## bare ruthenium (0001) substrate, band of the rock of CH3 bonded to C (2 modes per cell) at the reacting site before the step Et* → CH2=CH2* + H* (earlier: Et is adsorbed alone), simulation cell of 1.0 nm²
r2SCAN+rVV10 results
remark: such values missed their lab check in r2SCAN+rVV10
harmonic wavenumber (intensity-weighted mean): 994 cm-1
harmonic wavenumber with D in place of H: 747 cm-1

## H_i near HfO$_2$/In-terminated InAs(001), 1.8 Å into the InAs from interface 1, the upper cation-terminated (001) face of InAs against HfO2, bonded to 1 O at charge +1, bonded to 1 In at charge -1, Fermi level at the VBM of InAs, against H2 molecules
HSE06 results
remark: one site in one model; its depth differs with its charge; not checked against measurements
formation energy (charge +1): -0.88 eV